Crystal; Symmetry; Case; Method; Remark; Magnetic moment [μB/atom]
FeLuNO; #123; udud magnetic order; AM05; -; 0.00
Ni6PtPd3; #6; Pm ordering, 18% unlike pairs; DFT-r2SCAN; -; 0.63
AlCoMn; #107; -; AM05; -; 0.90
Cu3Ti2; #129; shear strain of +1.12% between the [100] and [001] directions; DFT-r2SCAN; -; 0.08
NiCo10Fe; #25; under 20 GPa pressure; HSEsol; -; 1.80
Ni2VTe6; #12; -; rVV10; -; 0.20
Co3MoB2; #191; in the NbCo3B2 lattice; TASK; doubtful; 0.26
MnCuSrGe2; #22; F222 atomic arrangement; DFT (LDA); not the ground state; 0.50
Cu3MoS4; #215; -; DFT-HSE06; -; 0.12
PbFeBa2O6; #123; -; HSEsol; -; 0.39
Fe2Si; #164; -; TASK; -; 1.30
SrMnF6; P312; on the lattice of CaMnF6; WC; -; 0.38
Ti2RuO6; #149; under biaxial strain of -0.75% in the (0001) plane; DFT-PBEsol; -; 0.21
Mn3PdPt2; #156; -; WC; not the ground state; 2.02
Cr2FeSrO8; #164; -; DFT-HSE06; -; 0.33
CrCo2CuO4; #12; ε_biax = +2.4% in the (001) plane, all other strains zero; DFT-r2SCAN; doubtful: the run may have ended in a false, metastable or unconverged electronic or spin state; 0.99